Simulation summary

Crystal; Space group; System; Method; Remark; Result
2H-MoS2; P63/mmc; vacancy of Mo next to a vacancy of S, 2H polytype, at the measured lattice, charge 0, atom: S with 2 Mo at 2.28 Å, part of the defect; r2SCAN ΔSCF; "such values missed their lab check, which had only other elements; less sure, as charge may have moved towards the hole"; "core-level S 2p binding-energy shift (relative to the perfect crystal) 0.06 eV; final-state (screening) part of the S 2p shift (relative to the perfect crystal) -0.20 eV"
α-quartz SiO2; P3221; S on O's site next to interstitial Na, charge -1, atom: S with 1 Si at 1.99 Å and 1 Na at 2.54 Å, part of the defect; r2SCAN ΔSCF; such values missed their lab check, which had only other elements; "core-level S 2p binding-energy shift (relative to S on O's site at charge 0) -2.84 eV; initial-state part of the S 2p shift (relative to S on O's site at charge 0) -2.73 eV; final-state (screening) part of the S 2p shift (relative to S on O's site at charge 0) -0.11 eV"
elemental silicon; -; S–S complex (S(Si)–S(Si)), charge 0, atom: S with 3 Si at 2.30 to 2.31 Å, part of the defect; HSE06 ΔSCF on r2SCAN geometries; "such values missed their lab check, which had only other elements; one k-point can split like atoms by about 0.3 eV; less sure, as charge may have moved towards the hole"; core-level S 2p binding-energy shift (relative to S on Si's site at charge 0) -0.48 eV
2H-WS2; P63/mmc; N on S's site, 2H polytype, at the measured lattice, charge -1, atom: S with 3 W at 2.41 to 2.42 Å and 1 N at 2.76 Å, 2.8 Å from the defect; r2SCAN ΔSCF; such values missed their lab check, which had only other elements; "core-level S 2p binding-energy shift (relative to the perfect crystal) -0.64 eV; initial-state part of the S 2p shift (relative to the perfect crystal) -0.60 eV; final-state (screening) part of the S 2p shift (relative to the perfect crystal) -0.04 eV"